Q: What does DFT-PBEsol give for As substituting for Si in TaSi2 (P3112) (1 in 18)?
A: The ΔE_sub is 0.62 eV.

Q: What does HISS give for orthorhombic Cu1 Hg1 I1 S1 (#33)?
A: The theoretical direct gap Eg,dir is 2.236 eV.

Q: What does hybrid DFT (HSE06) give for trigonal Ga1 I1 O6 Pb1(11-20) surface (#149) (7.8 Å film)?
A: The theoretical direct gap Eg,dir is 3.543 eV.

Task: estimate the DFT-PBEsol result for neutral Ti on the Ta site in tetragonal C4 Nb1 Ta2 Ti1 (#123) (32-atom cell, from the pure elements).
Answer: ΔEf -0.56 eV

Q: What does PBEsol+DMFT give for cubic Al2 B1 Rh6 (#225)?
A: The maximum long-time d-shell magnetic moment in the paramagnetic phase is 0.071 μB, the largest instantaneous d-electron local moment is 1.244 μB and the QP mass enhancement is 1.145.

Q: What does DFT (LDA) give for Sn2TiTe5Se (Cm) (remark: doubtful: it includes the strain energy of another functional's geometry)?
A: The E_mix (ref. Sn2TiSe6 and Sn2TiTe6, both P-31m) is -2.965 meV atom⁻¹.

Task: estimate the r²SCAN+rVV10 result for the neutral S vacancy (site 2 of 4) in trigonal ordered WSSe0.5Te0.5 (#156) (36-atom cell, from the pure elements).
Answer: ΔEf 3.97 eV

Q: What does hybrid DFT (HSE06) give for BaMgBi2O5 (Immm)?
A: The crystal density is 8.207 g/cc, the average nearest-neighbor distance is 2.256 angstrom, the a-axis lattice constant is 3.827 angstrom, the unit-cell edge length b is 5.931 angstrom, the c-axis length is 11.76 angstrom and the mean bond length at the Bi site for 7-fold coordination is 2.455 angstrom.

Task: estimate the hybrid DFT (HSE06) result for tetragonal Al3 Rh1 Ru2(110) surface (#123) (8.4 Å film).
Answer: density of states within about 0.2 eV of the Fermi energy 0.364 states/eV per atom

Task: estimate the DFT (r2SCAN) result for Al replacing Sn (site 1 of 3) in monoclinic ordered Sn0.3Ge0.6Si0.1 (#8) (1 in 9).
Answer: ΔE_sub 0.07 eV

Task: estimate the DFT-PBEsol result for monoclinic ordered BeHg0.5Zn0.5Se2(010) surface (#8) (9.7 Å film).
Answer: conduction band minimum below the vacuum level 3.94 eV

Q: What does PBEsol+DMFT give for the neutral Mo vacancy in tetragonal Ge1 Mo1 O4 (#109) (24-atom cell)?
A: The maximum long-time d-shell magnetic moment in the paramagnetic phase is 0.940 μB and the largest instantaneous d-electron local moment is 1.706 μB.

Q: What does DFT (r2SCAN) give for orthorhombic As1 Ba2 Bi1 Hg1(110) surface (#36) (9.2 Å film)?
A: The specific surface energy is 0.58 J/m^2.

Task: estimate the HSE06+D3(BJ) result for I substituting for Se (site 3 of 4) in 6R-TaSe2 (R3m) (1 in 16) (remark: doubtful: it includes the strain energy of another functional's geometry).
Answer: ΔE_sub -0.04 eV

Task: estimate the DFT (r2SCAN) result for the neutral Rb vacancy in orthorhombic Cl1 F3 Pd1 Rb2 (#38) (28-atom cell).
Answer: mean outward NN displacement Δr around the defect 0.166 angstrom and maximum host-atom displacement 0.256 angstrom

Q: What does DFT-PBEsol give for monoclinic ordered Cs0.5K0.5AlTe2 (#5)?
A: The aggregate shear-wave velocity VS is 1.159 km/s and the Debye temperature ΘD from the average sound velocity is 115.0 K.

Task: estimate the hybrid DFT (HSE06) result for orthorhombic Ba1 Ge1 Ni1(001) surface (#64) (3.9 Å film).
Answer: theoretical bandgap 0.98 eV

Q: What does hybrid DFT (HSE06) give for monoclinic Au1 Ni6 Zn5(001) surface (#10) (12.5 Å film) (remark: doubtful: it includes the strain energy of another functional's geometry)?
A: The specific surface energy is 1.59 J/m^2.

Task: estimate the hybrid DFT (HSE06) result for a (111) film of V (about 8 Å thick, with W for the outermost V).
Answer: theoretical bandgap 0.00 eV

Q: What does hybrid DFT (HSE06) give for the neutral Pd vacancy in cubic In1 Pd2 Zn1 (#225) (32-atom cell, from the pure elements) (remark: doubtful: it includes the strain energy of another functional's geometry)?
A: The ΔEf is 1.22 eV.

Task: estimate the DFT-PBEsol result for TiAu2 (I4/mmm).
Answer: magnetization M 0.09 Bohr magnetons per atom

Q: What does DFT-PBEsol give for orthorhombic ordered Mg0.25Zn0.75Se0.5S0.5 (#35)?
A: The B0 is 66 GPa.

Q: What does hybrid DFT (HSE06) give for tetragonal Ni4 Pd1(110) surface (#139) (9.0 Å film) (remark: doubtful: it includes the strain energy of another functional's geometry)?
A: The specific surface energy is 1.26 J/m^2.

Task: estimate the PBEsol+DMFT result for tetragonal Ba2 Cu1 O4 (#139).
Answer: maximum long-time d-shell magnetic moment in the paramagnetic phase 0.000 μB, largest instantaneous d-electron local moment 0.887 μB and QP mass enhancement 1.069

Q: What does DFT (r2SCAN) give for orthorhombic Cu3 Ga1 La2 (#69)?
A: The a-axis lattice constant is 7.968 angstrom, the unit-cell edge length b is 8.632 angstrom and the c-axis length is 15.09 angstrom.

Q: What does vdW-DF2 give for monoclinic ordered Sn0.5Ge0.5SSe (#11)?
A: The theoretical largest Eg near the Fermi energy is 0.379 eV and the theoretical highest occupied to lowest unoccupied eigenvalue gap is 0.379 eV.

Q: What does r²SCAN-L give for a neutral Pd interstitial in tetragonal As1 Mn1 Pd1 Pt4 (#123) (28-atom cell, from the pure elements) (remark: doubtful: it includes the strain energy of another functional's geometry)?
A: The ΔEf is 1.88 eV.

Task: estimate the SevenNet-0 (machine-learned potential) result for orthorhombic Ga5 Ge1 (#65).
Answer: B0 48 GPa

Q: What does optB88-vdW give for neutral Te on the S site (site 1 of 3) in orthorhombic Cd4 Hg2 S5 Te1 (#21) (24-atom cell, from the pure elements) (remark: doubtful: it includes the strain energy of another functional's geometry)?
A: The ΔEf is 1.09 eV.

Q: What does DFT-PBEsol give for tetragonal Co4 Cu1 Sc5(101) surface (#123) (12.0 Å film)?
A: The density of states within about 0.2 eV of the Fermi energy is 0.755 states/eV per atom.

Task: estimate the hybrid DFT (HSE06) result for cubic Al1 Ge1 Ni1(110) surface (#216) (5.9 Å film) (remark: doubtful: it includes the strain energy of another functional's geometry).
Answer: specific surface energy 1.52 J/m^2

Q: What does hybrid DFT (HSE06) give for monoclinic Ag1 Au2 In1 Mg2 Y3 (#8)?
A: The density of states within about 0.4 eV of the Fermi energy is 0.549 states/eV per atom.